Calculated properties

amorphous-phase InGaZnO4, Zn atom (bonded to 4 O and 1 H; to 4 O without the defect; 1.77 Å from the defect) at interstitial H (charge -1; as H on metal; nearest metals Zn at 1.6 Å, Zn at 1.8 Å, In at 2.7 Å, In at 2.7 Å and Zn at 3.2 Å); r2SCAN (remark: such values missed their lab check; a learned potential made the glass; usually not the lowest form at this charge; includes a lasting rearrangement of the glass); quadrupole coupling C_Q of ⁶⁷Zn -13.0 MHz; field-gradient asymmetry η 0.30
oxygen vacancy in amorphous In–Ga–Zn–O (In:Ga:Zn = 5:1:3), N = 168 atoms, sample 5; DD-PBE0 (remark: a learned potential made the glass; not checked against measurements; corrected for the glass's own relaxation); transition level below conduction band (+2/0, between each charge's most stable site) -0.03 eV
gaseous RuCl(CO)⁻, triplet, anion of: carbonylchlororuthenium; B2GP-PLYP-D3(BJ)//ωB97X-D3(BJ) (remark: the singlet is spin-contaminated, so the true gap is probably about twice this); electronic energy of the singlet relative to the triplet 0.31 eV
amorphous InZnO_x (In/Zn = 1/3), Zn atom (bonded to 4 O at 1.97 to 2.00 Å) (the lower in coupling of 2 such), defect-free, melt-quenched sample 1; r2SCAN (remark: such values missed their lab check; a learned potential made the glass; the sign means little, as η is near 1); quadrupole coupling C_Q of ⁶⁷Zn -14.9 MHz; field-gradient asymmetry η 0.94
reaction in which H2O2 in water oxidizes the gallium–phosphorus bond of the GaP model cluster Ga(OH)2(H2O)-PH2, stepwise oxidation mechanism, 3 additional explicit waters, etchant concentration 1 mol/L; r²SCAN-D4/SMD//B3LYP-D4 (remark: this method missed its lab check; includes the metal's uptake of water; the metal may hold too few waters); Gibbs energy of the reactant complex relative to the separated reactants (25 °C) -19.9 kJ/mol; Gibbs energy of the first transition state relative to the separated reactants (P-O forms, O-O breaks and 2 H transfers, 25 °C) 46.5 kJ/mol; Gibbs energy of the first intermediate relative to the separated reactants (with the bond whole and no new group other than water on the metal after the oxidant has split, 25 °C) -332.1 kJ/mol; Gibbs energy of the second transition state relative to the separated reactants (Ga-O forms, 25 °C) -310.4 kJ/mol; Gibbs energy of the second intermediate relative to the separated reactants (with the bond whole and a new group other than water on the metal after the oxidant has split, 25 °C) -323.1 kJ/mol; Gibbs energy of the product complex relative to the separated reactants (25 °C) -344.5 kJ/mol
the gas-phase dissociative ionization e⁻ + ZnCl2(OMe2) → ZnCl2 + Me2O⁺ + 2 e⁻; PBE0-D3(BJ)//ωB97X-D3(BJ) (remark: not checked against measurements); thermochemical threshold energy at 0 K 10.28 eV
zinc-blende Si0.5Ge0.5, Zn_i, ordered alloy, lowest-energy configuration for each charge state; r2SCAN (remark: not checked against measurements); isotropic principal value of the elastic dipole (positive if it expands the crystal) (charge 0) 6.9 eV
wurtzite AlN in P63mc, hexagonal, Si_N, charge 0, spin 1/2, about C1 symmetry, nucleus: N with 4 Al at 1.87 to 1.89 Å, 3.13 Å from the atom with the most spin; PBEsol on HSE06 geometries; isotropic ¹⁴N hyperfine coupling a 3.58 MHz; axial ¹⁴N hyperfine coupling b (A∥ = a + 2b) 1.47 MHz; quadrupole coupling eQVzz/h of ¹⁴N -0.50 MHz; net spin on the atom (in its Voronoi cell) 0.029 electrons
formation of W(OH)2F4 from WOF4 and H2O via gas-phase addition; PW6B95-D3(BJ)//ωB97X-D3(BJ) (ωB97X-V for some structures) (remark: not checked against measurements); activation enthalpy at 298 K (from separated reactants, singlet path) 66.0 kJ/mol
gaseous SnH2F, name: fluorodihydridotin; ωB97M-V//ωB97X-D3(BJ); Sn 5p share of the extra electron's orbital in the relaxed anion 54 %; Sn 5s share of the extra electron's orbital in the relaxed anion 22 %; H 1s share of the extra electron's orbital in the relaxed anion 16 %; F 2p share of the extra electron's orbital in the relaxed anion 6 %; root-mean-square radius of the extra electron's orbital in the relaxed anion 1.9 Å
the gas-phase dissociative electron attachment e⁻ + HfCpF → HfF + Cp⁻; B2GP-PLYP-D3(BJ)//ωB97X-D3(BJ) (remark: not checked against measurements); thermochemical threshold energy at 0 K 2.56 eV
Al(iPr-amd)(C2H5)* → Al(C2H5)* + iPr-amd* on Al/Co-terminated CoAl(110), iPr-amd: N,N'-diisopropylacetamidinate; optB88-vdW//rev-vdW-DF2 (remark: the same calculation in rev-vdW-DF2 missed its lab check); activation barrier from the adsorbed reactant 0.60 eV